Calculations on C9H11AlO2Se (space group P-1, triclinic) with r2SCAN+rVV10 shifted to the HSE06 gap yield a lowest photon energy with direct absorption coefficient α_dir ≥ 1 μm⁻¹ of 4.90 eV, a computed blueshift of the absorption onset from the bandgap of 0.18 eV, a lowest photon energy with direct absorption coefficient α_dir ≥ 10 μm⁻¹ of 5.10 eV, a direct optical absorption coefficient α at λ = 589 nm of 0.00 per μm and an ideal solar cell efficiency η (thickness L = 0.5 μm, direct absorption) of 0.0 %. Calculations on Ag2PtCl6 (space group R-3) with r2SCAN+rVV10 shifted to the HSE06 gap yield a lowest photon energy with direct absorption coefficient α_dir ≥ 1 μm⁻¹ of 2.88 eV, a computed blueshift of the absorption onset from the bandgap of 0.10 eV, a lowest photon energy with direct absorption coefficient α_dir ≥ 10 μm⁻¹ of 3.05 eV, a direct optical absorption coefficient α at λ = 589 nm of 0.00 per μm and an ideal solar cell efficiency η (thickness L = 0.5 μm, direct absorption) of 5.8 %. Calculations on KAgNi2F6 (space group P4/mmm, tetragonal) with r2SCAN+U shifted to the HSE06 gap yield a lowest photon energy with direct absorption coefficient α_dir ≥ 1 μm⁻¹ of 5.40 eV, a computed blueshift of the absorption onset from the bandgap of 0.63 eV, a lowest photon energy with direct absorption coefficient α_dir ≥ 10 μm⁻¹ of 6.85 eV, a direct optical absorption coefficient α at λ = 589 nm of 0.00 per μm and an ideal solar cell efficiency η (thickness L = 0.5 μm, direct absorption) of 0.0 %. With r2SCAN+rVV10 shifted to the HSE06 gap, we obtain for Yb2Cu3(TeO3)4Cl4 (space group P-1) a lowest photon energy with direct absorption coefficient α_dir ≥ 1 μm⁻¹ of 3.41 eV, a computed blueshift of the absorption onset from the bandgap of 0.02 eV, a lowest photon energy with direct absorption coefficient α_dir ≥ 10 μm⁻¹ of 3.46 eV, a direct optical absorption coefficient α at λ = 589 nm of 0.00 per μm and an ideal solar cell efficiency η (thickness L = 0.5 μm, direct absorption) of 1.7 %. Calculations on Mg3CoCl8 (space group R-3m, rhombohedral) with r2SCAN+U+rVV10 shifted to the HSE06 gap yield a lowest photon energy with direct absorption coefficient α_dir ≥ 1 μm⁻¹ of 5.06 eV, a computed blueshift of the absorption onset from the bandgap of 0.65 eV, a lowest photon energy with direct absorption coefficient α_dir ≥ 10 μm⁻¹ of 5.93 eV, a direct optical absorption coefficient α at λ = 589 nm of 0.00 per μm and an ideal solar cell efficiency η (thickness L = 0.5 μm, direct absorption) of 0.0 %. With r2SCAN shifted to the HSE06 gap, we obtain for Yb(BH4)2 (ytterbium(II) borohydride) (space group P4_2/m, tetragonal) a lowest photon energy with direct absorption coefficient α_dir ≥ 1 μm⁻¹ of 3.48 eV, a computed blueshift of the absorption onset from the bandgap of 0.12 eV, a lowest photon energy with direct absorption coefficient α_dir ≥ 10 μm⁻¹ of 3.63 eV, a direct optical absorption coefficient α at λ = 589 nm of 0.00 per μm and an ideal solar cell efficiency η (thickness L = 0.5 μm, direct absorption) of 1.4 %. Calculations on Y2VO5 (space group C2/c, monoclinic) with r2SCAN+U shifted to the HSE06 gap yield a lowest photon energy with direct absorption coefficient α_dir ≥ 1 μm⁻¹ of 2.87 eV, a computed blueshift of the absorption onset from the bandgap of 0.09 eV, a lowest photon energy with direct absorption coefficient α_dir ≥ 10 μm⁻¹ of 5.66 eV, a direct optical absorption coefficient α at λ = 589 nm of 0.00 per μm and an ideal solar cell efficiency η (thickness L = 0.5 μm, direct absorption) of 2.7 %. With r2SCAN shifted to the HSE06 gap, we obtain for CsTaCl2F4 (space group P4_2/mcm, tetragonal) a lowest photon energy with direct absorption coefficient α_dir ≥ 1 μm⁻¹ of 5.80 eV, a computed blueshift of the absorption onset from the bandgap of 0.05 eV, a lowest photon energy with direct absorption coefficient α_dir ≥ 10 μm⁻¹ of 5.83 eV, a direct optical absorption coefficient α at λ = 589 nm of 0.00 per μm and an ideal solar cell efficiency η (thickness L = 0.5 μm, direct absorption) of 0.0 %. Calculations on Na2Li2B2O5 (space group Cmcm, orthorhombic) with r2SCAN shifted to the HSE06 gap yield a lowest photon energy with direct absorption coefficient α_dir ≥ 1 μm⁻¹ of 6.89 eV, a computed blueshift of the absorption onset from the bandgap of 0.63 eV, a lowest photon energy with direct absorption coefficient α_dir ≥ 10 μm⁻¹ of 8.08 eV, a direct optical absorption coefficient α at λ = 589 nm of 0.00 per μm and an ideal solar cell efficiency η (thickness L = 0.5 μm, direct absorption) of 0.0 %. Calculations on Rb2BaPa2O7 (space group I4/mmm, tetragonal) with r2SCAN shifted to the HSE06 gap yield a lowest photon energy with direct absorption coefficient α_dir ≥ 1 μm⁻¹ of 5.44 eV, a computed blueshift of the absorption onset from the bandgap of 0.45 eV, a lowest photon energy with direct absorption coefficient α_dir ≥ 10 μm⁻¹ of 5.98 eV, a direct optical absorption coefficient α at λ = 589 nm of 0.00 per μm and an ideal solar cell efficiency η (thickness L = 0.5 μm, direct absorption) of 0.0 %. With r2SCAN+rVV10 shifted to the HSE06 gap, we obtain for C8H13N3O5 (space group P2_1, monoclinic) a lowest photon energy with direct absorption coefficient α_dir ≥ 1 μm⁻¹ of 6.18 eV, a computed blueshift of the absorption onset from the bandgap of 0.04 eV, a lowest photon energy with direct absorption coefficient α_dir ≥ 10 μm⁻¹ of 6.20 eV, a direct optical absorption coefficient α at λ = 589 nm of 0.00 per μm and an ideal solar cell efficiency η (thickness L = 0.5 μm, direct absorption) of 0.0 %. Calculations on Rb2CaH2Cl2 (space group I4/mmm, tetragonal) with r2SCAN+rVV10 shifted to the HSE06 gap yield a lowest photon energy with direct absorption coefficient α_dir ≥ 1 μm⁻¹ of 5.02 eV, a computed blueshift of the absorption onset from the bandgap of 0.01 eV, a lowest photon energy with direct absorption coefficient α_dir ≥ 10 μm⁻¹ of 5.90 eV, a direct optical absorption coefficient α at λ = 589 nm of 0.00 per μm and an ideal solar cell efficiency η (thickness L = 0.5 μm, direct absorption) of 0.0 %. Calculations on AgBS2 (space group I-42d, tetragonal) with r2SCAN shifted to the HSE06 gap yield a lowest photon energy with direct absorption coefficient α_dir ≥ 1 μm⁻¹ of 3.59 eV, a computed blueshift of the absorption onset from the bandgap of 0.58 eV, a lowest photon energy with direct absorption coefficient α_dir ≥ 10 μm⁻¹ of 3.94 eV, a direct optical absorption coefficient α at λ = 589 nm of 0.00 per μm and an ideal solar cell efficiency η (thickness L = 0.5 μm, direct absorption) of 0.8 %. Calculations on RbVCl2F (space group P4/mmm, tetragonal) with r2SCAN+U shifted to the HSE06 gap yield a lowest photon energy with direct absorption coefficient α_dir ≥ 1 μm⁻¹ of 5.71 eV, a computed blueshift of the absorption onset from the bandgap of 1.87 eV, a lowest photon energy with direct absorption coefficient α_dir ≥ 10 μm⁻¹ of 5.76 eV, a direct optical absorption coefficient α at λ = 589 nm of 0.00 per μm and an ideal solar cell efficiency η (thickness L = 0.5 μm, direct absorption) of 0.0 %. Calculations on Cs2Zr(PO4)2 (space group P-3m1, trigonal) with r2SCAN shifted to the HSE06 gap yield a lowest photon energy with direct absorption coefficient α_dir ≥ 1 μm⁻¹ of 6.17 eV, a computed blueshift of the absorption onset from the bandgap of 0.18 eV, a lowest photon energy with direct absorption coefficient α_dir ≥ 10 μm⁻¹ of 6.36 eV, a direct optical absorption coefficient α at λ = 589 nm of 0.00 per μm and an ideal solar cell efficiency η (thickness L = 0.5 μm, direct absorption) of 0.0 %. Calculations on Cs2SiS3 (space group C2/m, monoclinic) with r2SCAN+rVV10 shifted to the HSE06 gap yield a lowest photon energy with direct absorption coefficient α_dir ≥ 1 μm⁻¹ of 4.40 eV, a computed blueshift of the absorption onset from the bandgap of 0.34 eV, a lowest photon energy with direct absorption coefficient α_dir ≥ 10 μm⁻¹ of 4.75 eV, a direct optical absorption coefficient α at λ = 589 nm of 0.00 per μm and an ideal solar cell efficiency η (thickness L = 0.5 μm, direct absorption) of 0.0 %.